Computed values

## CuTa4Se8 (P-3m1)
a learned potential, on a structure that the potential relaxed and DFT didn't results
volume after relaxation with a machine-learning interatomic potential instead of DFT: 20.92 Å^3/atom
formation energy from a machine-learning potential on its own relaxed structure without DFT relaxation: -0.891 eV per atom
MLIP energy above competing phases (MLIP-relaxed structure, no DFT relaxation): 5 meV per atom

## Hf4Zr3TaN8 (R-3m)
a learned potential, on a structure that the potential relaxed and DFT didn't results
volume after relaxation with a machine-learning interatomic potential instead of DFT: 11.51 Å^3/atom
formation energy from a machine-learning potential on its own relaxed structure without DFT relaxation: -1.788 eV per atom
MLIP energy above competing phases (MLIP-relaxed structure, no DFT relaxation): 62 meV per atom

## IrInGa2 (P42/mnm)
a learned potential, on a structure that the potential relaxed and DFT didn't results
volume after relaxation with a machine-learning interatomic potential instead of DFT: 18.50 Å^3/atom
formation energy from a machine-learning potential on its own relaxed structure without DFT relaxation: -0.312 eV per atom
MLIP energy above competing phases (MLIP-relaxed structure, no DFT relaxation): 81 meV per atom

## Hf6Pd7Al16 (Fm-3m)
a learned potential, on a structure that the potential relaxed and DFT didn't results
volume after relaxation with a machine-learning interatomic potential instead of DFT: 15.98 Å^3/atom
formation energy from a machine-learning potential on its own relaxed structure without DFT relaxation: -0.749 eV per atom
MLIP energy above competing phases (MLIP-relaxed structure, no DFT relaxation): -23 meV per atom

## NiRh3Bi8 (Cm)
a learned potential, on a structure that the potential relaxed and DFT didn't results
volume after relaxation with a machine-learning interatomic potential instead of DFT: 23.86 Å^3/atom
formation energy from a machine-learning potential on its own relaxed structure without DFT relaxation: -0.141 eV per atom
MLIP energy above competing phases (MLIP-relaxed structure, no DFT relaxation): 11 meV per atom

## Cs6Sc8O15 (C2/m)
a learned potential, on a structure that the potential relaxed and DFT didn't results
volume after relaxation with a machine-learning interatomic potential instead of DFT: 16.50 Å^3/atom
formation energy from a machine-learning potential on its own relaxed structure without DFT relaxation: -3.110 eV per atom
MLIP energy above competing phases (MLIP-relaxed structure, no DFT relaxation): 51 meV per atom

## Ti4C2Bi3 (P2_1/m)
a learned potential, on a structure that the potential relaxed and DFT didn't results
volume after relaxation with a machine-learning interatomic potential instead of DFT: 18.61 Å^3/atom
formation energy from a machine-learning potential on its own relaxed structure without DFT relaxation: -0.522 eV per atom
MLIP energy above competing phases (MLIP-relaxed structure, no DFT relaxation): 22 meV per atom

## Ag2Ru2O7 (Fd-3m)
a learned potential, on a structure that the potential relaxed and DFT didn't results
volume after relaxation with a machine-learning interatomic potential instead of DFT: 11.40 Å^3/atom
formation energy from a machine-learning potential on its own relaxed structure without DFT relaxation: -0.571 eV per atom
MLIP energy above competing phases (MLIP-relaxed structure, no DFT relaxation): 49 meV per atom